DFT results

Task: estimate the HSE06-D3(BJ)//r2SCAN+rVV10 result for the etch step (*Ge)2(*GeH)Ge(OCH3) + H2O(g) → (*Ge)2Ge(OCH3)(OH) + *GeH2 (H2O breaking the Ge-Ge dimer bond) on Ge(100)-(2×1):H with one H per dimer atom (1.28 nm² surface cell) (remark: not checked against measurements).
Answer: adsorption energy before reaction (negative if bound) -0.38 eV and reaction energy (from the separated reactants to the product) -0.07 eV

Q: What does r2SCAN+rVV10 give for the reaction N-H* + NiCp2 → N-Ni(C5H5)* + CpH (first ligand exchange) on β-Si3N4(0001) with 6.0 NH2 and 6.0 NH per nm² (1.50 nm² cell) (remark: not checked against measurements)?
A: The adsorption energy before reaction (negative if bound) is -0.51 eV and the reaction energy (from the separated reactants to the separated products, at the best site found) is 0.56 eV.

Task: estimate the rev-vdW-DF2//r2SCAN+rVV10 result for the reaction O-Mn(C5H5)* + NH3 → O-Mn(NH2)* + CpH (co-reactant's ligand exchange; following O-H* + MnCp2 → O-Mn(C5H5)* + CpH; the grafted Mn is bonded to one O and one OH of the surface) on α-cristobalite SiO2(101) surface with a single-silanol density of 4.9 nm⁻² (1.63 nm² surface cell) (remark: not checked against measurements; the reference surface isn't in its lowest form).
Answer: adsorption energy before reaction (negative if bound) -0.87 eV, reaction energy (from the separated reactants to the separated products) 0.42 eV, reaction energy (from the separated reactants to the adsorbed products, before desorption) -0.21 eV and desorption energy of the gaseous product 0.63 eV

Q: What does RPBE//r2SCAN+rVV10 give for the reaction AsH2C(CH3)3(g) + Cl* → AsHC(CH3)3* + HCl(g) (exchange with a surface group; the molecule's H atom bonds to the surface group's Cl atom, and the rest of the molecule stays on the surface) at a surface Ga atom on otherwise bare GaP(110) surface (adsorbate on an adjacent P: H, cell area: 1.25 nm²) (remark: not checked against measurements)?
A: The adsorption energy before reaction (negative if bound) is -0.20 eV and the reaction energy (from the separated reactants to the separated products) is 1.06 eV.

Task: estimate the HSE06-D3(BJ)//r2SCAN+rVV10 result for the etch step H2O2(g) → H2O (near the surface, with no covalent bond to it) + O (on the site's neighbour Si and a further Si), with the surface's Si-Si parted (the first reaction of H2O2 near the Ge-Si back bond of (*Ge)(*Si)(*SiH)GeH) on Si0.5Ge0.5(100)-(2×1), with one H on each dimer atom (near the site: one Si that starts bonded to Si at 2.34, Si at 2.36, Si at 2.39 and Ge at 2.40 Å, 1.22 nm² cell) (remark: not checked against measurements; one random arrangement of the alloy).
Answer: adsorption energy before reaction (negative if bound) -0.27 eV and reaction energy (from the separated reactants to the product) -4.78 eV

Q: What does r2SCAN+rVV10 give for the reaction O-GaCl2* + H2O → O-GaCl(OH)* + HCl (co-reactant's ligand exchange; following O-H* + GaCl3 → O-GaCl2* + HCl; the grafted Ga is bonded to one O and one OH of the surface) on hydroxylated bixbyite In2O3(111), with 3.4 bridging OH per nm² (1.78 nm² cell) (remark: not checked against measurements)?
A: The adsorption energy before reaction (negative if bound) is -1.14 eV, the reaction energy (from the separated reactants to the separated products) is 0.63 eV, the reaction energy (from the separated reactants to the adsorbed products, before desorption) is 0.15 eV and the desorption energy of the gaseous product is 0.48 eV.

Task: estimate the rev-vdW-DF2//r2SCAN+rVV10 result for the reaction N-GaMe2* + N → N-GaMe(CH2)* + NH (hydrogen abstraction by a radical; following N-H* + GaMe3 → N-GaMe2* + CH4; the grafted Ga is bonded to one N and one NH2 of the surface) on GaN(10-10), with one NH2 on each top Ga and one H on each top N (0.99 nm² cell) (remark: not checked against measurements; no other adsorption site was searched).
Answer: adsorption energy before reaction (negative if bound) -0.10 eV

Task: estimate the HSE06-D3(BJ)//r2SCAN+rVV10 result for the reaction N-AlMeCl* + H → N-AlMe* + HCl (ligand's removal by a hydrogen atom; following N-H* + AlMe2Cl → N-AlMeCl* + CH4; the grafted Al is bonded to one N and one NH2 of the surface) on AlN(10-10) passivated with one NH2 group per top-layer Al and one H atom per top-layer N (0.93 nm² supercell) (remark: not checked against measurements).
Answer: adsorption energy before reaction (negative if bound) 0.03 eV, reaction energy (from the separated reactants to the separated products) 1.06 eV and reaction energy (from the separated reactants to the adsorbed products, before desorption) 1.42 eV

Q: What does rev-vdW-DF2//r2SCAN+rVV10 give for the etch step (*Si)3CH + Cl(g) → (*Si)3C• + HCl(g) (Cl• taking H) on 4H-SiC(000-1) slab whose top C atoms each carry one H (0.98 nm² surface cell) (remark: not checked against measurements; on the hexagonally stacked one of this polytype's two terraces; the gas has taken charge in one state, which semilocal DFT tends to put too low; without the halogen atom's spin-orbit coupling)?
A: The adsorption energy before reaction (negative if bound) is -1.34 eV.

Task: estimate the HSE06-D3(BJ)//r2SCAN+rVV10 with a ωB97M-V cluster correction result for the etch step (*Si)2(*SiH)Si• + CH3F(g) → (*Si)2(*SiH)SiF + CH3(g) (the dangling bond taking F from CH3F) on Si(100)-(2×1):H with one H per dimer atom (1.18 nm² surface cell) (remark: not checked against measurements).
Answer: adsorption energy before reaction (negative if bound) -0.20 eV, reaction energy (from the separated reactants to the separated products) -0.95 eV, reaction energy (from the separated reactants to the adsorbed products, before desorption) -1.09 eV and desorption energy of the gaseous product 0.14 eV

Task: estimate the r2SCAN+rVV10 result for the ligand transfer F* + Ga(CH3)3 → CH3* + GaF(CH3)2, which hands CH3 to a top Zr atom (originally bonded to 6 F) on β-phase ZrF4(-111) (1.80 nm² surface cell) (remark: not checked against measurements).
Answer: adsorption energy before reaction (negative if bound) -0.62 eV, reaction energy (from the separated reactants to the separated products) 1.09 eV, reaction energy (from the separated reactants to the adsorbed products, before desorption) -0.64 eV and desorption energy of the gaseous product 1.74 eV

Task: estimate the rev-vdW-DF2//r2SCAN+rVV10 result for the reaction Si2H6(g) → SiH3* + SiH3* (dissociative adsorption; SiH3 goes to the Ga atom and SiH3 to the As atom) at two top atoms that face each other across a trough (bare Ga and bare As) on clean (110)-oriented GaAs surface (1.35 nm² surface cell) (remark: not checked against measurements).
Answer: adsorption energy before reaction (negative if bound) -0.51 eV and reaction energy (from the separated reactants to the product) -0.27 eV

Q: What does rev-vdW-DF2//r2SCAN+rVV10 give for the reaction WF6 → WF5* + F* (dissociative adsorption) on bare (001) surface of monoclinic WO3 (1.08 nm² surface cell) (remark: not checked against measurements)?
A: The adsorption energy before reaction (negative if bound) is -0.45 eV, the reaction energy (from the separated reactants to the product) is -0.29 eV and the reaction energy (from the separated reactants to the product, at the best site found) is -0.57 eV.

Q: What does r2SCAN+rVV10 give for the reaction O-Hf(NMe2)3* + H2O → O-Hf(NMe2)2(OH)* + HNMe2 (co-reactant's ligand exchange; following O-H* + Hf(NMe2)4 → O-Hf(NMe2)3* + HNMe2; the grafted Hf is bonded to one O and one OH of the surface) on non-crystalline Ta2O5 with 4.7 surface OH per nm² (1.27 nm² surface cell) (remark: not checked against measurements; one patch of a glass that a learned potential made; the starting surface has a lower form)?
A: The adsorption energy before reaction (negative if bound) is -0.79 eV.

Task: estimate the HSE06-D3(BJ)//r2SCAN+rVV10 result for the ligand transfer F* + B(CH3)3 → CH3* + BF(CH3)2, which hands CH3 to a top Al atom (originally bonded to 3 O and 3 F) on fluorine-passivated α-Al2O3(0001) with 15.3 fluorine atoms per nm² (1.37 nm² surface cell) (remark: not checked against measurements).
Answer: adsorption energy before reaction (negative if bound) -0.36 eV and reaction energy (from the separated reactants to the separated products, in the surface's lowest form found) 1.25 eV

Task: estimate the HSE06-D3(BJ)//r2SCAN+rVV10 result for the ligand transfer F* + Ga(CH3)3 → CH3* + GaF(CH3)2, which hands CH3 to a top Sn atom (originally bonded to 6 F) on SnF4(001) slab (1.65 nm² surface cell) (remark: not checked against measurements; its electronic state is in doubt).
Answer: adsorption energy before reaction (negative if bound) -0.37 eV

Task: estimate the rev-vdW-DF2//r2SCAN+rVV10 result for the reaction GeCl2(g) + H* → GeHCl2* (insertion in a surface bond) at a surface Sn atom next to Ge on H-covered Ge(001)-2×1 (2.56 nm² cell) (remark: not checked against measurements).
Answer: adsorption energy before reaction (negative if bound) -0.71 eV and reaction energy (from the separated reactants to the product) -1.00 eV

Q: What does r2SCAN+rVV10 give for the ligand transfer O* + CH3COCl → O-CO(CH3)* + Cl*, which hands Cl to a top Mg atom (originally bonded to 5 O) on clean MgO(100) slab (1.41 nm² surface cell) (remark: not checked against measurements)?
A: The adsorption energy before reaction (negative if bound) is -0.56 eV and the reaction energy (from the separated reactants to the product) is -1.48 eV.

Q: What does r2SCAN+rVV10 give for the etch step CHF3(g) → CHF2 (on 1 Ag) + F (on 3 Ag) (CHF3 breaking its C-F bond) on clean Ag(111) surface (1.15 nm² surface cell) (remark: not checked against measurements)?
A: The adsorption energy before reaction (negative if bound) is -0.23 eV and the reaction energy (from the separated reactants to the product) is 0.66 eV.

Q: What does rev-vdW-DF2//r2SCAN+rVV10 give for the reaction H2O(g) → OH* + H* (dissociative adsorption) at two atoms of one trimer (bare As and bare As) on clean InAs(111)B-2×2 (1.92 nm² cell) (remark: not checked against measurements)?
A: The adsorption energy before reaction (negative if bound) is -0.22 eV and the reaction energy (from the separated reactants to the product) is 0.46 eV.

Task: estimate the r2SCAN+rVV10 result for the ligand transfer F* + Hacac → acac* + HF, which hands acac to a top Al atom (originally bonded to 5 F) on amorphous AlF3 (1.39 nm² cell) (remark: not checked against measurements; one site of one small amorphous model).
Answer: adsorption energy before reaction (negative if bound) -2.22 eV, reaction energy (from the separated reactants to the adsorbed products, before desorption) -1.09 eV and reaction energy (from the separated reactants to the separated products, in the surface's lowest form found) -0.47 eV

Q: What does RPBE//r2SCAN+rVV10 give for the ligand transfer Cl* + BBr3 → Br* + BClBr2, which hands Br to a top Ni atom (originally bonded to 5 Cl) on NiCl2(10-14) slab (1.44 nm² surface cell) (remark: not checked against measurements)?
A: The adsorption energy before reaction (negative if bound) is 0.21 eV, the reaction energy (from the separated reactants to the separated products) is -0.20 eV, the reaction energy (from the separated reactants to the adsorbed products, before desorption) is 0.10 eV and the desorption energy of the gaseous product is -0.30 eV.

Q: What does HSE06-D3(BJ)//r2SCAN+rVV10 give for the reaction O-TiCl3* + H2O → O-TiCl2(OH)* + HCl (co-reactant's ligand exchange; following O-H* + TiCl4 → O-TiCl3* + HCl; the grafted Ti is bonded to two O of the surface) on monoclinic HfO2(-111) bearing 2.3 terminal OH and 2.3 bridging OH per nm² (hydroxylated) (1.31 nm² supercell) (remark: not checked against measurements)?
A: The adsorption energy before reaction (negative if bound) is -1.42 eV, the reaction energy (from the separated reactants to the separated products) is 0.36 eV and the reaction energy (from the separated reactants to the separated products, at the best site found) is -0.20 eV.

Q: What does HSE06-D3(BJ)//r2SCAN+rVV10 give for the reaction AsH3(g) + CH3* → AsH2* + CH4(g) (exchange with a surface group; the molecule's H atom bonds to the surface group's C atom, and the rest of the molecule stays on the surface) at a surface In atom on otherwise adsorbate-free InSb(110) surface (neighbouring Sb capped by H, 1.80 nm² simulation cell) (remark: not checked against measurements)?
A: The adsorption energy before reaction (negative if bound) is -0.76 eV, the reaction energy (from the separated reactants to the separated products) is -1.03 eV, the reaction energy (from the separated reactants to the adsorbed products, before desorption) is -1.30 eV and the desorption energy of the gaseous product is 0.27 eV.